DFT results

With PBEsol ΔSCF on r2SCAN+rVV10 geometries, we obtain for a surface Co atom (bonded to 4 Si, and to N of the adsorbate; 0.7 Å above the adsorbate-free surface's top heavy atom) beside reacted N2O (split into N2 (on Co) and O (on Si)) on bare CoSi2(111), ending in a Si-Co-Si trilayer (coverage 0.91 per nm²) (remark: its lab check passed, but had no case like this; other products may be lower) an E_B(Co 2p3/2) − E_B(substrate Co 2p3/2) of -0.32 eV. With HSE06 on r2SCAN+rVV10 geometries, we obtain for t-phase ZrO2 (P42/nmc) with 6.25% Gd (cation-site basis) and 1.56% compensating O vacancies (O-site basis) (lattice-matched to the polar phase's (001) plane under +2% biaxial strain, own minimum-energy orientation, cation disorder from a single Zr30Gd2O63 SQS) (remark: the same calculation in r2SCAN+rVV10 missed its lab check; the tetragonal cell is distorted, and is tetragonal only on average) a relative energy with respect to the ferroelectric Pca2_1 film of -9.0 meV per formula unit.